Calculated properties

Compound	Symmetry	Case	Method	Remark	Result
insertion reaction BBr3 + SiCl2 → BBr2SiBrCl2 in the gas phase	-	-	ωB97M-V//ωB97X-D3(BJ)	-	ΔH_r(T = 298 K) -145.2 kJ/mol; molar Gibbs energy change on reaction at 100 °C and a pressure of 1 bar -86.5 kJ/mol; molar Gibbs energy change on reaction at 200 °C and a pressure of 1 bar -69.7 kJ/mol; molar Gibbs energy change on reaction at 300 °C and a pressure of 1 bar -52.8 kJ/mol; molar Gibbs energy change on reaction at 400 °C and a pressure of 1 bar -36.0 kJ/mol
added Rh atom in a-W64B20N16	-	inserted into the largest voids, then relaxed, average over sites	DFT (r2SCAN)	a learned potential made the glass	Bader charge of Rh at its equilibrium site -0.57 e; volume enclosed by the zero-flux surfaces around Rh at its equilibrium site 15.3 Å3; Rh magnetic moment at the energy minimum 0.0 μ_B; nearest-neighbour distance from Rh at its equilibrium position 2.08 Å
amorphous Si3N4, surface groups: 4.3 NH2/nm² + 4.3 NH/nm²	-	reaction N-H* + HfCl4 → N-HfCl3* + HCl at a full inhibitor layer of butyltrihydroxysilane (bound by Si(nBu)(OH)3 + NH2* → SiC4H11O3* + NH3; 3.4 per nm²), cell footprint 1.16 nm²	optB88-vdW//r²SCAN+rVV10	not checked against measurements; an unconfirmed saddle; its edge-sharing tetrahedra may be unusually reactive; one patch of a glass that a learned potential made; the slab has a lower form	transition-state energy referenced to the reactants at infinite separation 1.38 eV; barrier height measured from the adsorbed state 2.41 eV; change in transition-state energy on inhibition, inhibited minus uninhibited, most favourable site on each surface 2.61 eV
first intermediate in the aqueous cleavage of the Si-O bond of Si(OH)F2-OSiH3 (a cluster model of SiO2) by water (helped by NH4⁺)	-	3 further explicit waters, etchant at 1 mol/L, associative path; at this point: adduct	ωB97M-V/SMD//B3LYP-D4	-	Wiberg bond order (WBO) of the silicon–oxygen bond to the leaving group 0.70; IAO-derived charge of the silicon center 1.98 e; IAO partial charge of the leaving oxygen atom -1.03 e
non-crystalline Ta2O5 with 4.7 surface OH groups per square nanometer	-	tricarbonyl(trimethylenemethane)ruthenium adsorbed on a full inhibitor layer of trimethoxy(propyl)silane (bound by Si(nPr)(OMe)3 + H* → SiC5H13O2* + CH4O; 1.6 per nm²), less one molecule per cell,, 1.27 nm² supercell, gas pressure 10 Pa	transition-state theory on r²SCAN+rVV10	not checked against measurements; one patch of a glass that a learned potential made; the slab has a lower form; with estimated vibrations	log10 of the fractional coverage of physisorbed or chemisorbed intact molecules in equilibrium with the gas at 250 °C, not counting reactions -7.6
wurtzite AlN with Zn on 8.33% of the cation sites and V on 4.17% of the cation sites	-	stress-free, one quasi-random Al42Zn4V2N48 cell, lowest unconstrained path found for polarization reversal in 48 formula units	r²SCAN+rVV10	not checked against measurements	polarization switching barrier 87.9 meV per formula unit
fluorinated α-Al2O3(0001), with 15.3 F per nm²	-	reaction Al* + 3 F* + 2 CH4(g) → Al vacancy + AlF(CH3)2(g) + 2 HF(g) at a top Al atom (originally bonded to 3 O and 3 F), 1.37 nm² cell	rev-vdW-DF2//r²SCAN+rVV10	r2SCAN+rVV10 missed its lab check on which materials etch	total reaction energy per atom removed 7.64 eV
bare Mo(110)	-	(diisopropylamino)silane adsorbed on a full inhibitor layer of (dimethylamino)trimethylsilane (bound by SiMe3(NMe2) → SiC5H14N* + ½ H2; 2.0 per nm²), less one molecule per cell,, 1.54 nm² cell	r²SCAN+rVV10	-	shortest H–Mo distance between the molecule and the surface (H in the molecule, Mo in the surface) 1.79 Å; shortest Si–Mo distance between the molecule and the surface (Si in the molecule, Mo in the surface) 2.46 Å; z-position of the precursor Si relative to the top heavy atom of the undisturbed layer -2.9 Å; net Bader charge of the adsorbed molecule -0.78 e
ligand-exchange pathway from MoF6 + Al(C2H5)3 to Mo(C2H5)F5 + Al(C2H5)2F in the gas phase	-	-	r²SCAN-D4//ωB97X-D3(BJ)	not checked against measurements	ΔH_r(T = 298 K) -83.1 kJ/mol
Al(Me-amd)(CH3)2 on the Al/Ir-terminated IrAl(110) surface	-	Me-amd: N,N'-dimethylacetamidinate	detailed balance with unit sticking on rev-vdW-DF2	this method missed its lab check on binding energies	desorption rate constant at 200 °C, log10(k/s⁻¹) 1.3; desorption rate constant at 300 °C, log10(k/s⁻¹) 4.8; desorption rate constant at 400 °C, log10(k/s⁻¹) 7.2
gas-phase dissociative ionization e⁻ + Co(allyl)(CO)3 → Co(allyl)(CO)2⁺ + CO + 2 e⁻	-	-	B2GP-PLYP-D3(BJ)//ωB97X-D3(BJ)	not checked against measurements; the double hybrid and the other functionals disagree; spin-contaminated	thermodynamic threshold energy at 0 K 9.62 eV
amorphous multicomponent oxide with In, Ga and Zn cations in a mole ratio of 3:1:1	-	Ga atom (bonded to 4 O; 3.31 Å from the defect) at an O vacancy holding one H (charge +1; as H on metal; the missing O was bonded to 1 In and 3 Zn; nearest metals In at 2.0 Å, Zn at 2.1 Å, Zn at 2.2 Å, Zn at 2.7 Å and Zn at 3.2 Å)	DFT (r2SCAN)	not checked against measurements; a learned potential made the glass; without the cell's charged background, about 0.2 eV higher per unit of positive charge; with the core hole its sign may differ	initial-state chemical shift of the Ga 1s binding energy from its mean in the defect-free film 0.16 eV; Ga 1s BE shift (initial state only, same atom, defective minus pristine) 0.03 eV
S in fcc Ag: grain-boundary diffusion, Σ9 (221)[1-10] symmetric tilt	-	-	DFT (r2SCAN)	this method missed its lab check; may depend on the cell's width	E_m of the S interstitial/interstitialcy along [11-4] 0.94 eV
CTi	Fm-3m	Ag impurity, Δμ_i ≤ 0 and vacancy E_f ≥ 0 as the only bounds on the rich limits, no limits from other compounds	DFT (r2SCAN)	this method missed its lab check; this route is in doubt	equilibrium activation energy Q for diffusion via Ti vacancies in the Ti-rich limit, measured from its lowest-energy site 10.89 eV; C-rich equilibrium activation enthalpy of diffusion via V_Ti, with its most stable site as the zero of energy 8.49 eV
LiPt	P-6m2	-	r²SCAN + SOC + Boltzmann transport	the same calculation in r2SCAN missed its lab check	phonon-limited electrical resistivity along a at 373 K 5.42 μΩ·cm; phonon-limited electrical resistivity along c at 373 K 18.1 μΩ·cm; phonon-limited electrical resistivity at 373 K, averaged over directions 7.07 μΩ·cm
non-crystalline InGaZnO4 carrying 6.9 OH per nm² of surface	-	W atom (in F5W; bonded to 5 F, and to 2 O of the surface) of the adsorbed product of the step O-H* + WF6 → O-WF5* + HF, at a coverage of 0.86/nm²	r²SCAN ΔSCF on r²SCAN+rVV10 geometries	its lab check passed, but had no case like this; one small patch, and a learned potential made the glass; the surface is metastable, as it has a lower form; its calibration, in a metal, may not carry over; the product may have lower forms; less sure, as electrons probably drifted into a level that the hole pulls down; functionals disagree widely; less sure for a transition metal in a compound	binding energy E_b of the tungsten 4f7/2 level with respect to the vacuum level of the surface without adsorbates (calibrated to one measured line) 41.98 eV
polar orthorhombic Hf0.5Zr0.5O2 (space group 29) with cation-site La at 6.25% and compensating O vacancies on 1.56% of the O sublattice	-	(111)-oriented film at +1% epitaxial strain, biaxial, one Hf15Zr15La2O63 special quasirandom structure, uniform switching through the t-phase	HSE06 on r²SCAN+rVV10 geometries	not checked against measurements; the tetragonal structure is no minimum here, so the path may pass by others	polarization switching barrier 56.5 meV per formula unit
gas-phase cleavage of the parent ion TeO2Br2⁺ into the fragment ion TeOBr2⁺ and atomic O	-	-	ωB97M-V//ωB97X-D3(BJ)	not checked against measurements; unsure, as CCSD(T) disagrees	fragmentation energy at 0 K 1.20 eV
Si(001) 2×1 surface without co-adsorbates	-	reaction CH3* + H* → CH4(g) (recombinative desorption) at neighbouring atoms of two dimers in one row (Si-CH3 and Si-H), cell cross-section 2.36 nm² parallel to the surface	HSE06-D3(BJ)//r²SCAN+rVV10	r2SCAN+rVV10 missed its lab check on barriers	forward activation energy 2.83 eV; energy barrier of the reverse surface reaction, from adsorbed products 1.39 eV
bare Ru(0001)	-	reaction Ru(C6H6)(chd) → C12H13Ru* + H* (by C-H scission; Ru(C6H6)(chd) = (benzene)(1,3-cyclohexadiene)ruthenium), 1.01 nm² cell	RPBE//r²SCAN+rVV10	not checked against measurements	reaction energy from the separated reactants to the adsorbed products, with the surface annealed -0.27 eV
bare bixbyite In2O3(111)	-	etch step HCl(g) → Cl (on 2 In) + H (on 1 O) (HCl splitting its H-Cl bond, starting over In and O), 1.78 nm² cell	r²SCAN+rVV10	-	calculated band gap of the thin slab before the reaction step, including surface states 1.39 eV; calculated thin-slab energy gap with the products still on the surface, taking surface states into account 1.41 eV
Al	Fm-3m	Nb on Al's site at the intrinsic stacking fault on (111), relative to its site in the bulk	r²SCAN (VASP)	not checked against measurements; the reference site may not be converged	segregation energy in a hexagonally stacked layer 1.2 Å from the fault centre -0.130 eV; E_site at d = 3.5 Å from the fault center (cubic layer) -0.034 eV; E_site at d = 5.8 Å from the fault center (cubic layer) -0.016 eV; E_site at d = 10.4 Å from the fault center (cubic layer) -0.070 eV
substitutional nitrogen impurity (N_O) in an amorphous oxide of In and Ga in the atomic ratio 2:1	-	mean value over the sites	hybrid DFT (HSE06)	a learned potential made the glass; not checked against measurements, and a related check on crystals missed	(-/+) CTL above the VBM 1.93 eV
monoclinic (P21/c) ZrO2 with Gd on 12.5% of the cation sites and compensating vacancies on 3.12% of the O sites	-	clamped to the polar phase's (001) plane at 0% biaxial strain, in its own lowest orientation, one quasi-random Zr28Gd4O62 cell	r²SCAN+rVV10	-	Born effective charge Z* of Gd (average) 4.01 e; Born effective charge Z* of Zr (average) 5.24 e; Born effective charge Z* of O (average) -2.62 e
added Hf atom in a-W2N	-	inserted into the largest voids, then relaxed, average over sites	DFT (r2SCAN)	a learned potential made the glass	Bader charge of Hf at its equilibrium site 2.09 e; volume enclosed by the zero-flux surfaces around Hf at its equilibrium site 11.6 Å3; Hf magnetic moment at the energy minimum 0.0 μ_B; nearest-neighbour distance from Hf at its equilibrium position 2.10 Å
gaseous Mo(SiH3)F5	-	-	ωB97X-D3(BJ)	-	μ 2.70 D
H at an interstitial site in amorphous In-Zn oxide (In:Zn = 1:5 at. ratio)	-	150-atom model no. 5, E_F = E_CBM, chemical potential from ½H2	HISS	a learned potential made the glass; not checked against measurements	formation energy at the most stable site in charge state +1 -0.77 eV; most-stable-site formation energy (charge -1, only hydridic H counted at -1) 0.24 eV
NiSn3Sr	I4mm	DFT-r2SCAN optimised crystal structure	LAK	-	areal ballistic conductance for transport normal to the (001) plane 0.303 ×10¹⁵ S/m²; areal ballistic conductance for transport normal to the (100) plane 0.383 ×10¹⁵ S/m²; areal ballistic conductance for transport normal to the (110) plane 0.383 ×10¹⁵ S/m²; areal ballistic conductance for transport normal to the (101) plane 0.382 ×10¹⁵ S/m²; areal ballistic conductance for transport normal to the (111) plane 0.385 ×10¹⁵ S/m²
removal of NH3 from gaseous AlH2(NH3) to leave AlH2	-	-	r²SCAN-D4//ωB97X-D3(BJ)	not checked against measurements	bond cleavage energy at 0 K 1.03 eV
reaction of [Co(H2O)6]²⁺ with C3H3N2⁻ in water to give [Co(C3H4N2)(OH)(H2O)4]⁺ and H2O	-	ligand, in any protonation state: imidazole	LC-ωPBE-D3(BJ)/SMD//B3LYP-D4 with no outer waters	the same calculation in ωB97M-V/SMD missed its lab check; the method's mean absolute error on like measurements is 8.8 log units	log10 of the association constant at 25 °C 13.1
gaseous TeMeCl	-	name: chloro(methyl)tellurium	binary-encounter-Bethe (BEB) theory on Hartree-Fock orbitals with an ωB97M-V threshold	not checked against measurements	electron collisional ionisation rate coefficient in a Maxwellian plasma with kT_e = 2 eV 6.3e-16 m³/s; electron collisional ionisation rate coefficient in a Maxwellian plasma with kT_e = 3 eV 4e-15 m³/s; electron collisional ionisation rate coefficient in a Maxwellian plasma with kT_e = 5 eV 2.1e-14 m³/s; electron collisional ionisation rate coefficient in a Maxwellian plasma with kT_e = 10 eV 9.3e-14 m³/s
Cu2O(100) with 5.6×10¹⁴ cm⁻² bridging OH (copper native oxide model)	-	inhibitor layer of acetic acid (bound by AcOH + OH* → C2H3O2* + H2O), supercell area 1.43 nm², surface density 0.7 molecules per nm²	r²SCAN+rVV10	-	average O-Cu distance in the surface bonds 1.87 Å; average Bader partial charge of the largest surface-bound fragment of a molecule -0.70 e; dipole moment change per cell with respect to the uninhibited surface (positive end outward = positive) -0.07 e Å